Computed values

crystal & space group & system & method & remark & result \\
\hline
InP & - & Mg_{In}, charge -1, atom: In with 4 P at 2.53 to 2.57 Å, 4.1 Å from the defect & r2SCAN meta-GGA & - & ground-state q_Bader(In) 0.82 e; change in In Bader charge relative to the perfect crystal 0.00 e \\
(111) γ-surface point halfway along 1/6[11-2] in a random fcc Au0.917Pd0.083 alloy & - & neglecting segregation & r2SCAN meta-GGA & not checked against measurements & generalised stacking-fault energy (GSFE) 94.2 mJ/m² \\
α-quartz SiO2 & P3221 & F on O's site next to interstitial F, in its lowest form at each charge & DD-r2SCAN & not checked against measurements & relaxation volume in charge state 0 32.8 Å3; slope of the defect formation energy versus biaxial strain in the (001) plane (tensile positive) for charge state 0 -144 meV/%; rate of change of the formation energy with uniaxial-stress tensile strain along [100], q = 0, lowest value over orientations -93 meV/%; strain sensitivity of the defect formation energy under [100] uniaxial tensile stress, signed maximum over orientations (q = 0) -30 meV/% \\
aqueous HF + H3PO4 etch step that breaks the Si-O bond of the SiO2 model cluster Si(OH)2F-OSi(OH)3 & - & microsolvated by 3 additional H2O, c(preassociated etchant) = 1 mol/L, associative path & PBE0-D3(BJ)/SMD//B3LYP-D4 & this method missed its lab check; the change with temperature is unreliable & log10 of the pseudo-first-order Eyring rate constant per bond in s⁻¹ at 80 °C and 1 mol/L preassociated etchant 4.8; log10 of the pseudo-first-order Eyring rate constant per bond in s⁻¹ at 160 °C and 1 mol/L preassociated etchant 3.9 \\
ZnO & - & Y_{Zn}, charge +1, atom: Zn with 4 O at 1.94 to 2.01 Å, 3.2 Å from the defect & r2SCAN meta-GGA & - & ground-state q_Bader(Zn) 1.27 e; change in Zn Bader charge relative to the perfect crystal 0.00 e \\
O-atom transfer MoCl4(g) + N2O(g) → MoOCl4(g) + N2(g) & - & - & ωB97X-D3(BJ) & - & entropy of activation at 298 K and 1 bar relative to the separated reactants on the triplet path -130.2 J/(mol K); zero-point correction to the triplet barrier height measured from the separated reactants -7.7 kJ mol⁻¹ \\
gaseous Al(N(CH3)2)2(Me-amd) & - & Me-amd: N,N'-dimethylacetamidinate & PBE0-D3(BJ) & - & shortest Al-N distance from centre to ligand 1.794 Å; r_max(Al–N) between the central atom and its ligands 1.939 Å; IAO atomic charge at the Al center 1.19 e; partial atomic charge of the central Al by Bader partitioning 2.48 e \\
(100) surface of Si0.5Ge0.5 with each dimer capped by OH at silicon and H at germanium, the groups alternating sides along the row & - & Cl atom (in ClMoO2; bonded to Mo) of the adsorbed product of the step O-H* + MoO2Cl2 → O-MoO2Cl* + HCl, coverage 0.82 × 10¹⁴ cm⁻² & HSE06 ΔSCF on r2SCAN+rVV10 geometries & its lab check passed, but had no case like this; one random arrangement of the alloy; the product may have lower forms; less sure, as electrons probably drifted into a level that the hole pulls down & chlorine 2p3/2 ionisation energy referred to the adsorbate-free surface's vacuum level after calibration against a single measured line 204.44 eV \\
orthorhombic Zr3N4 & - & - & RPBE//rev-vdW-DF2 & not checked against measurements & enthalpy of formation at 298 K from solid Zr and N2 gas at 1 bar (harmonic approximation) -1.360 eV per atom \\
S replacing Si at the Σ5 (310) symmetric tilt boundary about [001] in fluorite-structured NiSi2 & - & 1 solute atom per 0.92 nm² & r2SCAN meta-GGA & not checked against measurements; the fracture surfaces are metastable; the cut leaves faces that lie above the crystal's plain ones & Rice-Wang ΔW_sep per solute, most favorable free-surface site on either side of the fracture (< 0 embrittling) -1.70 eV; ΔW_sep per unit area with the solute on its preferred fracture surface, at the most stable site -0.30 J m⁻²; ΔE_seg,surf vs substitutional site in bulk NiSi2, most stable site on either fracture surface, negative if bound -2.79 eV \\
substitutional I atom in the top layer of Ti(0001) & - & I shifts off the site during geometry optimization & rev-vdW-DF2 & this method missed its lab check on pure metals; magnetic, but relaxed without spin; metastable, as a structure with a displaced host atom lies lower & formation energy of substitutional I on the Ti site relative to HI(g) − 1/2 H2(g) and Ti(s) -2.36 eV \\
(2×1) Si(100) with H on every dimer atom, one each & - & etch step (*Si)2(*SiH)SiF + HF(g) → (*Si)2SiF2 + *SiH2 (HF breaking the Si-Si dimer bond; biaxially strained by -2%), 1.14 nm² supercell & transition-state theory on r2SCAN+rVV10 & this method missed its lab check on barriers & log10 r (r in s⁻¹ per free site) from the gas phase at 1 Torr, 25 °C -14.6; log10 r (r in s⁻¹ per free site) from the gas phase at 1 Torr, 250 °C -7.0; log10 r (r in s⁻¹ per free site) from the gas phase at 1 Torr, 600 °C -2.8; log10 of the first-order rate constant in s⁻¹ for reaction of the adsorbed reactant at 25 °C -10.8; log10 of the first-order rate constant in s⁻¹ for reaction of the adsorbed reactant at 250 °C -0.8; log10 of the first-order rate constant in s⁻¹ for reaction of the adsorbed reactant at 600 °C 4.5 \\
ZrN & Fm-3m, cubic & vacancy-mediated migration of tin, on the N sublattice, in a pair with one N vacancy & PBEsol on r2SCAN geometries & not checked against measurements & impurity–vacancy binding energy (positive if attractive) 0.19 eV \\
amorphous mixed oxide of indium, gallium and zinc in the atomic proportions 1:4:1 & - & Ga atom (bonded to 4 O; 3.97 Å from the defect) at interstitial H (charge -1; as a hydroxyl; nearest metals Ga at 2.4 Å, Ga at 2.5 Å, In at 2.6 Å, Ga at 2.7 Å and In at 2.9 Å) & LAK on r2SCAN geometries & such values missed their lab check; a learned potential made the glass; metals trap two of the electrons, and in HSE06 such forms are almost never as stable as charge +1; includes a lasting rearrangement of the glass & ⁷¹Ga NMR quadrupolar coupling parameter C_Q 16.1 MHz \\
clean Ru(0001) surface & - & H2 adsorbed on a full inhibitor layer of hexafluoroacetylacetone (enol) (bound by Hhfac → C5HO2F6* + ½ H2; 2.5 per nm²), surface cell area 1.57 nm² & r2SCAN+rVV10 & this method missed its lab check on layers' densities and losses; the adsorbed molecule has a nearly broken bond & molecular adsorption energy, E(surface + molecule) − E(surface) − E(molecule) -0.27 eV \\
CHOH* → HCO* + H* on Ir(111) & - & - & harmonic transition-state theory on r2SCAN+rVV10//rev-vdW-DF2 & the same calculation in rev-vdW-DF2 missed its lab check on barriers & log10(k1/s⁻¹), forward step, T = 200 °C 9.7; log10(k1/s⁻¹), forward step, T = 300 °C 10.2; log10(k1/s⁻¹), forward step, T = 400 °C 10.6; log10 kb (s⁻¹ per site, unit coverages) at 300 °C 6.2 \\
amorphous In-Ga-Zn oxide (In:Ga:Zn = 4:1:1) & - & O atom (neighbours In at 2.09 Å (which has 5 O), In at 2.18 Å (5 O), In at 2.27 Å (5 O), In at 2.41 Å (5 O); 2.61 Å from the defect) at an O vacancy (charge 0; the missing O was bonded to 2 In and 1 Ga; nearest metals In at 1.6 Å, In at 1.8 Å, Ga at 2.8 Å, In at 3.2 Å and In at 3.9 Å) & r2SCAN with a full core hole & such values missed their lab check; a learned potential made the glass; includes a lasting rearrangement of the glass & O K-edge absorption onset shift relative to the same atom without the defect -0.13 eV; shift in the center of gravity of the O K-edge absorption relative to the same atom without the defect -0.28 eV \\
clean RuAl(110) slab & - & N atom (bonded to 2 C and Al) of intact adsorbed Al(NMe2)3, coverage 1.00 × 10¹⁴ cm⁻² & PBEsol ΔSCF on r2SCAN+rVV10 geometries & not checked against measurements & core-level N 1s binding-energy shift (relative to N bonded to 2 C and Al in gaseous Al(NMe2)3, after adding the adsorbate-free surface's work function) -0.62 eV \\
SiCl3N(C(CH3)(NCH3))(CH3)_ad → Me-amd_ad + SiCl3_ad at the (100) surface of Ni2Si (δ phase, Ni-terminated, b < a < c) & - & Me-amd: N,N'-dimethylacetamidinate & rev-vdW-DF2 & DFT didn't follow the whole path; further bonds break past the saddle & r(N···Si) of the scissile bond in the transition structure 2.81 Å; magnitude of the imaginary vibrational wavenumber at the saddle point, slab kept rigid 28 cm-1; Q_ads^TS (Bader, net) -0.56 e; ΔZPE‡ (forward) -0.06 eV \\
ordered Hf0.5Zr0.5O2 & Pc, monoclinic & C_{O}–C_{O} complex, polar orthorhombic phase, Hf and Zr in alternate (001) planes, charge +2, on the O site with 2 Hf at 2.04 to 2.13 Å and 1 Zr at 2.17 Å and the O site with 2 Hf at 2.04 to 2.14 Å and 1 Zr at 2.17 Å, atom: Hf with 5 O at 1.96 to 2.16 Å and 2 C at 2.29 to 2.31 Å, 2.3 Å from the defect & r2SCAN ΔSCF & such values missed their lab check, which had only other elements; the frozen core may make Hf's shifts 10 to 20% too large & Hf 4f core-level binding energy shift from the defect-free crystal 0.16 eV; initial-state contribution to the Hf 4f core-level shift relative to the perfect crystal 0.22 eV; ΔEB(Hf 4f) due to final-state effects (vs. the pristine host) -0.06 eV \\
a 4-layer stack of WSe2 in AbA BcB AbA BcB stacking & - & sites lettered from the bottom, anions in capitals & r2SCAN+rVV10 & not checked against measurements & vacuum-aligned VBM at Γ (upper-side vacuum) -5.109 eV; fraction of the VBM probability density in layer 1 from the bottom 11 %; fraction of the VBM probability density in layer 2 from the bottom 43 %; fraction of the VBM probability density in layer 3 from the bottom 37 %; fraction of the VBM probability density in layer 4 from the bottom 9 %; conduction-band minimum (CBM) located 0.53 of the way from Γ to K, measured from the upper-surface vacuum level -3.813 eV \\
aqueous process that converts H2O2 + Y(OH)2(OSi(OH)3)(H2O) to Y(OH)2(OOH)(H2O) + Si(OH)4 & - & 1 M in pure H2O, no dissociation, no explicit solvent waters & r2SCAN-D4/SMD//B3LYP-D4 & checked against only a few measurements & Gibbs free energy change for the reaction at 25 °C 6.8 kJ mol⁻¹ \\
gas-phase dissociative ionization e⁻ + nPrOH → C2H5⁺ + CH2OH + 2 e⁻ & - & parent molecule: 1-propanol & ωB97M-V//ωB97X-D3(BJ) & - & thermodynamic threshold (T = 0 K) 11.60 eV \\
rutile polymorph of TiO2 & - & P21/c phase, (101) film, biaxial strain of -2% & DFT (PBEsol) & not checked against measurements & lowest Γ-point optical phonon frequency (24-atom cell, no LO-TO splitting) 44 cm-1; maximum optical phonon frequency at Γ (24-atom cell, LO–TO splitting neglected) 826 cm-1 \\
gaseous ZrF & - & name: zirconium monofluoride & r2SCAN-D4//ωB97X-D3(BJ) & a ground state's spin is unsure & electronic spin-state splitting E_quartet − E_doublet -0.10 eV \\
bare β-Si3N4(0001) & - & C atom (in C4H11NSi; bonded to 3 H and N; C-N 1.50 Å) of reacted SiMe3(NMe2) (split into C4H11NSi (on N and Si), H (on N) and CH3 (on Si)), coverage 0.67 per nm² & HSE06 ΔSCF on r2SCAN+rVV10 geometries & not checked against measurements; the surface is metastable, as it has a lower form; other products may be lower & XPS chemical shift of C 1s with respect to C bonded to 3 H and one N in gaseous (dimethylamino)trimethylsilane 1.44 eV \\
amorphous WO3 with 4.1 OH per nm² (a model of tungsten's native oxide) & - & tetrakis(dimethylamido)hafnium adsorbed on a full inhibitor layer of trimethoxy(propyl)silane (bound by Si(nPr)(OMe)3 + H* → SiC5H13O2* + CH4O; 2.0 per nm²), less one molecule per cell,, 1.46 nm² cell & transition-state theory on HSE06-D3(BJ)//r2SCAN+rVV10 & not checked against measurements; one patch of a glass that a learned potential made; with estimated vibrations & Arrhenius desorption activation energy of the intact molecule at 250 °C 1.02 eV; 150 °C rate constant for desorption as the intact molecule, as log10(k/s⁻¹) 6.9; 250 °C rate constant for desorption as the intact molecule, as log10(k/s⁻¹) 9.3; 350 °C rate constant for desorption as the intact molecule, as log10(k/s⁻¹) 10.8 \\
V_O in Ru(0001)/a-HfO2/Ru(0001) & - & interface #2, 2.3 Å from the electrode's outermost atomic layer, first shell of 3 Hf and 1 Ru, 10.5×10¹³/cm² & LAK & one site in one model; the defect moves or rebonds away from this site; includes another atom's leaving its site; far spins add noise; not checked against measurements & formation energy at the metal gate Fermi level, chemical potential from O2 molecules 3.85 eV; ΔE(O at this site → O interstitial inside the metal electrode), negative if downhill 4.95 eV; energy cost of taking O from this site to the nearer interface (negative = energy gain) 0.69 eV \\
splitting of a free CH2Cl2 molecule into neutral CH2Cl and Cl fragments & - & - & PBE0-D3(BJ)//ωB97X-D3(BJ) & not checked against measurements & bond dissociation energy D_0 3.30 eV \\
oxidation of the Ge–H bond in the SiGe cluster model GeH2(SiH3)–H by HO2⁻ in water & - & single-step oxidation in 1 M etchant, 3 extra water molecules treated explicitly & PBE0-D3(BJ)/SMD//B3LYP-D4 & this method missed its lab check; the change with temperature is unreliable; B3LYP-D4 and ωB97M-V disagree, so the saddle may be misplaced; ωB97M-V's barriers for Ge and SiGe are far above those from measured etch rates & lg(k/s⁻¹) per bond from Eyring theory at 80 °C and c(etchant) = 1 mol/L -5.0 \\
zinc-blende GaAs & F-43m & O on As's site next to a vacancy of Ga, charge 0, spin 1, about Cs symmetry, nucleus: Ga with 4 As at 2.44 to 2.47 Å, 2.44 Å from the atom with the most spin, mean of 2 alike & HSE06 hybrid DFT & - & net spin within the atom's Voronoi cell 0.010 electrons; net s-electron spin within the atom's projector augmented-wave sphere -0.003 electrons; PAW-sphere p spin population of the atom 0.002 electrons; d-orbital spin population in the atom's PAW sphere 0.007 electrons \\
Cu & Fm-3m & interstitial N at the coherent twin boundary on (111) & r2SCAN meta-GGA & - & net atomic charge of N from Bader analysis, lowest-energy site in the fault -1.25 e; shortest interatomic distance from N at its lowest-energy position in the fault 1.912 Å; Bader charge of N far from the fault -1.26 e; distance between N and its closest neighboring atom, far from the fault 1.913 Å; relaxation volume Ω_rel in the bulk-like region distant from the fault 9.9 Å3 \\